According to DFT (r2SCAN), LaSF [R-3m] has a formation energy of -3.38 eV per atom.

At the DFT (r2SCAN) level, InGaPAs [P3m1] shows an average volume per atom of 24.3 Å³ per atom.